DFT results

gas-phase dissociative ionization e⁻ + NtBu → tBu + N⁺ + 2 e⁻, parent molecule: tert-butylnitrene | CCSD(T)//ωB97X-D3(BJ) (remark: not checked against measurements) | thermochemical onset at 0 K: 17.48 eV
the gas-phase dissociative electron attachment e⁻ + AuCl(PMe3) → AuCl⁻ + PMe3 | r²SCAN-D4//ωB97X-D3(BJ) (remark: not checked against measurements) | thermochemical onset at 0 K: 1.07 eV
gas-phase dissociative ionization e⁻ + NbEtF4 → NbF4 + C2H5⁺ + 2 e⁻ | r²SCAN-D4//ωB97X-D3(BJ) (remark: not checked against measurements) | thermochemical onset at 0 K: 10.48 eV
the gas-phase dissociative ionization e⁻ + PH(NHMe)2 → P(NHMe)2 + H⁺ + 2 e⁻ | PBE0-D3(BJ)//ωB97X-D3(BJ) (remark: not checked against measurements) | thermochemical onset at 0 K: 16.79 eV
gas-phase EI fragmentation pathway GaH(AsH3) + e⁻ → [GaH]⁺ + AsH3 + 2e⁻ | B2GP-PLYP-D3(BJ)//ωB97X-D3(BJ) (remark: not checked against measurements) | thermochemical onset at 0 K: 8.58 eV
H-atom loss on electron ionization of gaseous Rh(O)H2 (products: Rh(O)H⁺ + H + 2 e⁻) | CCSD(T)//ωB97X-D3(BJ) (remark: not checked against measurements; some of this molecule's thresholds have a large triples correction) | thermochemical onset at 0 K: 11.64 eV
CH3OCF2 + H⁺ + 2e⁻ channel in the electron ionization of gas-phase CHF2OCH3, parent molecule: difluoromethyl methyl ether | CCSD(T)//ωB97X-D3(BJ) | thermochemical onset at 0 K: 18.03 eV
gas-phase EI fragmentation pathway SnCl4(OH2) + e⁻ → [SnCl4]⁺ + H2O + 2e⁻ | B2GP-PLYP-D3(BJ)//ωB97X-D3(BJ) (remark: not checked against measurements) | thermochemical onset at 0 K: 11.49 eV
electron-induced cleavage of a free Fe(CO)3(NH3) molecule into neutral Fe(CO)2(NH3), the CO⁺ fragment ion and 2 outgoing electrons | PBE0-D3(BJ)//ωB97X-D3(BJ) (remark: not checked against measurements) | thermochemical onset at 0 K: 15.55 eV
the gas-phase dissociative ionization e⁻ + CHF2CHF2 → CHF2CF2⁺ + H + 2 e⁻, parent molecule: 1,1,2,2-tetrafluoroethane | B2GP-PLYP-D3(BJ)//ωB97X-D3(BJ) (remark: this method's mean absolute error is over its lab check's limit) | thermochemical onset at 0 K: 13.23 eV
the gas-phase dissociative electron attachment e⁻ + Ta(tBu)F4 → Ta(tBu)F3⁻ + F | PBE0-D3(BJ)//ωB97X-D3(BJ) (remark: not checked against measurements) | thermochemical onset at 0 K: 5.01 eV
F-atom loss on electron ionization of gaseous InF2(NH2) (products: InF(NH2)⁺ + F + 2 e⁻) | PBE0-D3(BJ)//ωB97X-D3(BJ) (remark: not checked against measurements) | thermochemical onset at 0 K: 12.21 eV
dissociative electron attachment to gas-phase XeF4 yielding XeF3⁻ + F | CCSD(T)//ωB97X-D3(BJ) (remark: not checked against measurements) | thermochemical onset at 0 K: -1.76 eV
PbO + F⁺ + 2e⁻ channel in the electron ionization of gas-phase PbOF | PBE0-D3(BJ)//ωB97X-D3(BJ) (remark: not checked against measurements) | thermochemical onset at 0 K: 20.33 eV
gas-phase dissociative electron attachment e⁻ + GeH3(OtBu) → GeH3 + OtBu⁻ | r²SCAN-D4//ωB97X-D3(BJ) (remark: not checked against measurements) | thermochemical onset at 0 K: 1.77 eV
loss of Cl⁻ from ReOCl2 on gas-phase electron attachment to leave neutral ReOCl | r²SCAN-D4//ωB97X-D3(BJ) (remark: not checked against measurements) | thermochemical onset at 0 K: 0.85 eV
gas-phase dissociative electron attachment e⁻ + Mg(NEtMe)(OH) → Mg(NEtMe)⁻ + OH | ωB97M-V//ωB97X-D3(BJ) (remark: not checked against measurements) | thermochemical onset at 0 K: 3.58 eV
the gas-phase dissociative ionization e⁻ + SnCl4(PH3) → SnCl3(PH3) + Cl⁺ + 2 e⁻ | ωB97M-V//ωB97X-D3(BJ) (remark: not checked against measurements) | thermochemical onset at 0 K: 16.46 eV
reaction Mo(CF3)F5(g) + e⁻ → MoF5⁻(g) + CF3⁺(g) + e⁻ | ωB97M-V//ωB97X-D3(BJ) (remark: not checked against measurements; far from the other functionals) | thermochemical onset at 0 K: 6.39 eV
the gas-phase dissociative ionization e⁻ + AlCl2(OEt) → AlCl2⁺ + OEt + 2 e⁻ | ωB97M-V//ωB97X-D3(BJ) (remark: not checked against measurements; a structure keeps a stray imaginary mode) | thermochemical onset at 0 K: 12.57 eV
the gas-phase dissociative ionization e⁻ + MoH5 → MoH4⁺ (rearranged) + H + 2 e⁻ | B2GP-PLYP-D3(BJ)//ωB97X-D3(BJ) (remark: not checked against measurements) | thermochemical onset at 0 K: 9.95 eV
dissociative electron attachment to gas-phase ReO2H yielding Re(O)H⁻ + O | PBE0-D3(BJ)//ωB97X-D3(BJ) (remark: not checked against measurements; a ground state's spin is unsure) | thermochemical onset at 0 K: 5.44 eV
the gas-phase ion-pair formation e⁻ + GaF2Cl → GaF2⁺ + Cl⁻ + e⁻ | r²SCAN-D4//ωB97X-D3(BJ) (remark: not checked against measurements) | thermochemical onset at 0 K: 9.88 eV
the gas-phase dissociative ionization e⁻ + WCl5(OH2) → WCl5⁺ + H2O + 2 e⁻ | ωB97M-V//ωB97X-D3(BJ) (remark: not checked against measurements; far from the other functionals) | thermochemical onset at 0 K: 9.46 eV
electron-induced heterolytic cleavage YF2 → YF⁺ + F⁻ in the gas phase | PBE0-D3(BJ)//ωB97X-D3(BJ) (remark: not checked against measurements) | thermochemical onset at 0 K: 9.62 eV
the gas-phase dissociative ionization e⁻ + Si(NH2)(OMe) → Si(OMe)⁺ + NH2 + 2 e⁻ | r²SCAN-D4//ωB97X-D3(BJ) (remark: not checked against measurements) | thermochemical onset at 0 K: 10.63 eV
the gas-phase dissociative electron attachment e⁻ + SH → S⁻ + H | CCSD(T)//ωB97X-D3(BJ) (remark: not checked against measurements) | thermochemical onset at 0 K: 1.56 eV
the gas-phase dissociative electron attachment e⁻ + SeBr(NH2) → Se(NH2)⁻ + Br | PBE0-D3(BJ)//ωB97X-D3(BJ) (remark: not checked against measurements) | thermochemical onset at 0 K: 0.90 eV
electron-induced cleavage of a free Bi(SH)2 molecule into neutral Bi(SH), the SH⁺ fragment ion and 2 outgoing electrons | r²SCAN-D4//ωB97X-D3(BJ) (remark: not checked against measurements) | thermochemical onset at 0 K: 12.36 eV
the gas-phase dissociative ionization e⁻ + Ru(CO)3(PMe3) → Ru(CO)3⁺ + PMe3 + 2 e⁻ | PBE0-D3(BJ)//ωB97X-D3(BJ) (remark: not checked against measurements) | thermochemical onset at 0 K: 9.70 eV
the gas-phase dissociative ionization e⁻ + GeMe4 → GeMe3⁺ + CH3 + 2 e⁻ | r²SCAN-D4//ωB97X-D3(BJ) (remark: not checked against measurements) | thermochemical onset at 0 K: 9.53 eV
NO2 + Cl⁺ + 2e⁻ channel in the electron ionization of gas-phase ClNO2 | r²SCAN-D4//ωB97X-D3(BJ) (remark: not checked against measurements) | thermochemical onset at 0 K: 14.61 eV